DFT results

Within DFT-PBE, VMoCo₄ (C2/m) is found to have a density of 8.993 g/cm³, a mean distance to the nearest neighbour of 2.507 Å, a lattice constant a of 4.399 Å, a lattice constant b of 7.710 Å, a lattice constant c of 4.400 Å and a β of the conventional cell of 108.8 °.
ordered Sn₀.₅Ge₀.₅Te₀.₇₅Se₀.₂₅ (Cm) was studied in DFT-r2SCAN, where its density equals 5.967 g/cm³, its mean distance to the nearest neighbour equals 2.849 Å, its lattice constant a equals 15.13 Å, its lattice constant b equals 4.269 Å, its lattice constant c equals 7.373 Å and its β of the conventional cell equals 99.14 °.
Within DFT-PBEsol, PbSi₃Ge₂Sn₂ (Fmm2) is found to have a density of 5.348 g/cm³, a mean distance to the nearest neighbour of 2.485 Å, a lattice constant a of 8.359 Å, a lattice constant b of 8.411 Å, a lattice constant c of 11.91 Å and a mean distance from Si to its 4 nearest neighbours of 2.489 Å.
Within DFT-PBEsol, YAlScGaN₄ (Cm) is found to have a density of 5.228 g/cm³, a lattice constant b of 3.171 Å, a lattice constant c of 5.444 Å, a β of the conventional cell of 102.3 °, a mean distance from Y to its 6 nearest neighbours of 2.341 Å and a mean distance from Al to its 6 nearest neighbours of 2.147 Å.
Within DFT-PBE, Ag₄GeCS₆ (Cm) is found to have a density of 4.042 g/cm³, a mean distance to the nearest neighbour of 2.134 Å, a lattice constant a of 7.005 Å, a lattice constant b of 11.81 Å, a lattice constant c of 7.047 Å and a β of the conventional cell of 93.54 °.
Cu₃TaSe₂S₂ (Cmm2) was studied in DFT-r2SCAN, where its density equals 5.678 g/cm³, its mean distance to the nearest neighbour equals 2.351 Å, its lattice constant a equals 7.770 Å, its lattice constant b equals 8.016 Å, its lattice constant c equals 5.574 Å and its mean distance from Se to its 4 nearest neighbours equals 2.464 Å.
ordered W₀.₂₅Mo₀.₇₅TeS₀.₂₅Se₀.₇₅ (Pm) was studied in r2SCAN+rVV10, where its density equals 7.414 g/cm³, its mean distance to the nearest neighbour equals 2.563 Å, its lattice constant a equals 5.870 Å, its lattice constant b equals 3.403 Å, its lattice constant c equals 14.03 Å and its β of the conventional cell equals 90.42 °.
Y₂GaN₃ (R3) was studied in DFT-PBEsol, where its density equals 5.274 g/cm³, its mean distance to the nearest neighbour equals 2.079 Å, its lattice constant a equals 6.421 Å, its lattice constant c equals 15.32 Å and its mean distance from Ga to its 4 nearest neighbours equals 2.064 Å.